We ran rev-vdW-DF2//r2SCAN+rVV10 on the reaction YCl3* + PMe3(g) → YCl3(PMe3)* at a top Y atom (originally bonded to 5 O) on bare bixbyite Y2O3(111) (1.94 nm² cell) (remark: not checked against measurements; a state may be metastable) and found that its ΔE_rxn for the ligand-uptake step is -0.31 eV.

When the reaction Hf(CH3)3* + F* + Al(CH3)3(g) → Hf(CH3)4* + AlF(CH3)2(g) at a top Hf atom (originally bonded to 6 F) on HfF4(-111) slab (surface area of 1.78 nm² per cell) is calculated with HSE06-D3(BJ)//r2SCAN+rVV10 (remark: not checked against measurements), the ΔE_rxn for the ligand-uptake step is 1.03 eV.

When the reaction Ti(CH3COO)3* + CH3COOH(g) → Ti(CH3COO)4* + H* (on O) at a top Ti atom (originally bonded to 5 O) on bare anatase TiO2(101) (1.55 nm² cell) is calculated with r2SCAN+rVV10 (remark: not checked against measurements; a state may be metastable; the last uptake includes an O atom's return to its site), the ΔE_rxn for the ligand-uptake step is -1.10 eV.

When the reaction Ni(HCOO)* + F* + HCOOH(g) → Ni(HCOO)2* + HF(g) at a top Ni atom (originally bonded to 5 F) on NiF2(110) slab (surface area of 1.20 nm² per cell) is calculated with ωB97M-V//r2SCAN+rVV10 (remark: not checked against measurements), the ΔE_rxn for the ligand-uptake step is -0.35 eV.

We ran rev-vdW-DF2//r2SCAN+rVV10 on the reaction Zr* + F* + Hdmae(g) → Zr(dmae)* + HF(g) (dmae = 2-dimethylaminoethoxide) at the added Zr atom (originally bonded to 6 F) on β-ZrF4(100) with one additional formula unit of ZrF4 (surface area of 1.54 nm² per cell) (remark: not checked against measurements) and found that its ΔE_rxn for the ligand-uptake step is -1.11 eV.

When the reaction Sn(CF3COO)2* + F* + CF3COOH(g) → Sn(CF3COO)3* + HF(g) at a top Sn atom (originally bonded to 6 F) on SnF4(001) (1.65 nm² cell) is calculated with HSE06-D3(BJ)//r2SCAN+rVV10 (remark: not checked against measurements; a state may be metastable), the ΔE_rxn for the ligand-uptake step is 0.30 eV.

When the reaction Sn(acnac)2* + F* + Hacnac(g) → Sn(acnac)3* + HF(g) (acnac = 4-iminopent-2-en-2-olate) at a top Sn atom (originally bonded to 5 O and 1 F) on fluorinated (110) surface of rutile SnO2 bearing 9.3 F atoms per nm² (surface area of 1.29 nm² per cell) is calculated with HSE06-D3(BJ)//r2SCAN+rVV10 (remark: not checked against measurements; a state may be metastable; crowded by its periodic images; sensitive to the slab's thickness), the ΔE_rxn for the ligand-uptake step is 0.61 eV.

When the reaction Zr* + TMEDA(g) → Zr(TMEDA)* (TMEDA = tetramethylethylenediamine) at a top Zr atom (originally bonded to 6 F; already out on the surface, 6.4 Å from its lattice site) on fluorine-terminated m-ZrO2(-111) with a F surface density of 18.0 nm⁻² (on a reconstructed surface, cell area 1.33 nm²) is calculated with ωB97M-V//r2SCAN+rVV10 (remark: not checked against measurements; the surface has many rebuilt forms, and lower ones may exist; the surface is metastable, as it has a lower form), the ΔE_rxn for the ligand-uptake step is -2.86 eV.

We ran r2SCAN+rVV10 on the reaction AlCl3* + THF(g) → AlCl3(THF)* at a top Al atom (originally bonded to 3 O) on clean α-Al2O3(0001) (surface area of 1.37 nm² per cell) (remark: not checked against measurements; a state may be metastable) and found that its ΔE_rxn for the ligand-uptake step is 1.35 eV.

We ran ωB97M-V//r2SCAN+rVV10 on the reaction Al(NH2)* + F* + NH3(g) → Al(NH2)2* + HF(g) at the added Al atom (originally bonded to 5 F) on α-AlF3(01-12) decorated with a single added AlF3 unit (surface area of 1.92 nm² per cell) (remark: not checked against measurements) and found that its ΔE_rxn for the ligand-uptake step is 0.40 eV.

When the reaction Ga(dmae)* + F* + Hdmae(g) → Ga(dmae)2* + HF(g) (dmae = 2-dimethylaminoethoxide) at a top Ga atom (originally bonded to 5 F) on GaF3(01-12) at its fivefold site (2.01 nm² cell) is calculated with RPBE//r2SCAN+rVV10 (remark: not checked against measurements; a state may be metastable), the ΔE_rxn for the ligand-uptake step is 0.44 eV.

We ran ωB97M-V//r2SCAN+rVV10 on the reaction La(tfac)* + F* + Htfac(g) → La(tfac)2* + HF(g) (tfac = trifluoroacetylacetonate) at a top La atom (originally bonded to 9 F) on LaF3(0001) slab (surface area of 1.33 nm² per cell) (remark: not checked against measurements; a state may be metastable) and found that its ΔE_rxn for the ligand-uptake step is -0.10 eV.

We ran RPBE//r2SCAN+rVV10 on the reaction Co* + Cl* + C2H6(g) → Co(C2H5)* + HCl(g) at the added Co atom (originally bonded to 4 Cl) on CoCl2(10-14) slab with one more CoCl2 unit (surface area of 1.49 nm² per cell) (remark: not checked against measurements; another spin state is close in energy; its electronic state is in doubt) and found that its ΔE_rxn for the ligand-uptake step is 1.39 eV.

We ran r2SCAN+rVV10 on the reaction Y(Me2amd)2* + F* + H(Me2amd)(g) → Y(Me2amd)3* + HF(g) (Me2amd = N,N'-dimethylacetamidinate) at a top Y atom (originally bonded to 8 F) on YF3(010) slab (surface area of 1.66 nm² per cell) (remark: not checked against measurements; a state may be metastable) and found that its ΔE_rxn for the ligand-uptake step is 2.53 eV.

When the reaction Pb(CH3)* + F* + Al(CH3)3(g) → Pb(CH3)2* + AlF(CH3)2(g) at a top Pb atom (originally bonded to 7 F) on β-PbF2(111) slab (surface area of 1.35 nm² per cell) is calculated with HSE06-D3(BJ)//r2SCAN+rVV10 (remark: not checked against measurements; may include a rearrangement of the surface), the ΔE_rxn for the ligand-uptake step is -0.16 eV.

When the reaction In* + F* + NH3(g) → In(NH2)* + HF(g) at a top In atom (originally bonded to 3 O and 3 F) on fluorinated bixbyite In2O3(111), with 3.4 F per nm² (1.78 nm² cell) is calculated with r2SCAN+rVV10 (remark: not checked against measurements), the ΔE_rxn for the ligand-uptake step is 0.61 eV.